DFT results

| Crystal | System | Functional | d(Pt–Ge) for the 6 closest Ge atoms [angstrom] | Harmonic platinum–germanium stretch constant for the 6 closest germanium atoms [eV/Å²] |
|---|---|---|---|---|
| germanium (Ge) | Pt_i defect, uncharged | r²SCAN | 2.50 | 4.7 |